According to rev-vdW-DF2, As2MgRu (R3m) has a formation energy from the elements of 0.11 eV atom⁻¹.
According to LDA, Ba3Ga3O14Si2V (P321) has a volume of 13.4 Å3/atom.
At the r2SCAN+D3(BJ) level, S3Sb4Se3 (Pm) (+0.5% axial strain in the [010] direction) shows a hole effective mass mh* harmonically averaged over directions of 0.866 m_e.
At the PBE+U level, O6Sr2TiZr (I4/m) (remark: doubtful: it includes the strain energy of another functional's geometry) shows an energy difference ΔE with respect to the Pmm2 phase of -30.42 meV per atom.
According to PBE0@PBE, AgF3Li2 (P-3m1) has a calculated minimum direct energy gap of 5.027 eV.
According to PW91, MoW (P2/m) ((001) biaxial strain, ε = +3%) has a density of electronic states g(E) within roughly 0.2 eV on either side of the Fermi level of 0.562 states/eV per atom.
At the GGA-PBE level, Cl2CuH4O2 (C2/m) (remark: not the ground state) shows a largest on-site spin moment of 0.665 μ_B.
At the GGA-PBEsol level, Hg2PdZn (Pmm2) ((001) biaxial strain, ε = +1.5%) (remark: doubtful) shows an energy difference ΔE with respect to the unstrained lattice of 1.846 meV per atom.
According to r²SCAN, Ba3NSb (P63/mmc) (keeping the LiBa3N lattice) has a ⟨dNN⟩ of 3.028 Å and an average nearest-neighbor distance at the 12-coordinate Sb site of 4.235 Å.
According to GGA-PBE, willemite-II N4Si3 ((111) biaxial strain, ε = +1.5%) has a lowest zone-center optical phonon frequency (negative if imaginary) of 276.2 1/cm and a mean electronic dielectric constant ε∞ of 4.763. Measurements on unstrained N4Si3 (phase not stated) find an electronic permittivity of 4.
At the LDA level, Cd2Zn6S6TeSe (Pm) (+3% biaxial strain in the (100) plane, other dimensions held) shows a hole effective mass mh* harmonically averaged over directions of 0.244 m_e.
According to revTPSS, Ge3MoSi3W2 (I4mm) (ε_biax = +2% in the (001) plane, all other strains zero) (remark: doubtful: the average over energy may be far from the value at the Fermi level itself, and can even change the other way) has a density of electronic states g(E) within roughly 0.2 eV on either side of the Fermi level of 0.146 states/eV per atom.
At the PBE0 level, NaLaZr2O6 (Cm) shows a calculated energy gap of 5.78 eV.
At the r²SCAN level, C2SiTi (P63mc) (ε_biax = -3% in the (0001) plane, all other strains zero) shows an effective mass of electrons of 0.34 m_e.
According to PBE+SOC, LiNbO2 (P63/mmc) (under 3 GPa pressure) has an effective mass of electrons of 1.64 m_e.
According to GGA-PBEsol, GeMg2N4Si (Pc) (uniaxially strained by +3.6% along [100], zero transverse strain) has a ⟨dNN⟩ of 1.862 Å, a minimum distance from N to its nearest neighbors of 1.760 Å and a maximum distance from N to its first-shell neighbors of 2.162 Å.